Within r²SCAN+rVV10, monoclinic InPd2Ca2 (space group No. 15) is found to have an atomic volume of 22.6 A^3/atom.

rhombohedral Pd2K2Sb (space group No. 166) was studied in r²SCAN, where its atomic volume equals 37.9 A^3/atom.

Within r²SCAN, cubic Rh3ZrB (space group No. 221) is found to have a formation enthalpy of -0.80 eV/atom.

Within r²SCAN+rVV10, without spin-orbit coupling, over all directions, wurtzite-stannite copper cadmium germanium sulfide (space group No. 31) is found to have an electron effective mass of 0.17 m₀.